Calculated properties

| compound | space group | system | theory | result |
|---|---|---|---|---|
| MgZnSeS | P3m1 | F_S | HSE | transition level above valence band (+1/-1) 2.63 eV; transition level below conduction band (+1/-1) 0.23 eV |
| Mg2PdO4 | Cmmm | (010) facet, O-terminated, with 2 Mg beneath, from the bulk band edges | HSE | ionization potential 6.8 eV |
| Zr3TiZn8 | R3m | (01-12) facet, terminated by 2 Zr, with 2 Zn beneath | r²SCAN | work function 3.6 eV |
| scheelite-type barium tungsten oxide | I41/a | V_W | r2SCAN with HSE06 band edges | transition level above valence band (-1/-2) 3.70 eV; transition level below conduction band (-1/-2) 2.62 eV; transition level above valence band (-2/-3) 3.75 eV; transition level below conduction band (-2/-3) 2.56 eV |